Task: estimate the PET-OMat-S (machine-learned potential) result for As4 S1 Se5 (space group C2/m, No. 12).
Answer: bulk modulus B0 26 GPa

Q: What does PBEsol give for Ag1 Au1 (space group P21/m, No. 11)?
A: The atomic volume is 16.8 Å³/atom.

Q: What does HSE06 give for Au4 Mg3 Nb1 (space group P4/mmm, No. 123) (-1% biaxial strain in the (001) plane)?
A: The atomic volume is 17.4 Å³/atom.

Q: What does vdW-DF-cx give for rubidium calcium chloride (space group P4/mbm, No. 127) (remark: doubtful: it includes the strain energy of another functional's geometry)?
A: The formation energy is -2.70 eV/atom.